Simulation summary

compound  symmetry  system  measured  theory  result
InO$_{8}$ScW$_{2}$  P$\bar{3}$m1  -  -  HSE06+BSE  binding energy E$_{bind}$ of the lowest momentum-direct exciton 1.048 eV; energy of the first bright exciton 3.879 eV; 589 nm refractive index with excitonic contributions included 2.064
O$_{2}$Si  Ibam  under uniaxial strain of -1.2% in the [100] direction  unstrained O2Si (amorphous): refractive index 1.46 (glass); unstrained O2Si (α-quartz, P3121): exciton binding energy 0.6 eV (single crystal, approximate, absorption edge minus first exciton peak)  HSE06+BSE  binding energy E$_{bind}$ of the lowest momentum-direct exciton 1.141 eV; 589 nm refractive index with excitonic contributions included 1.599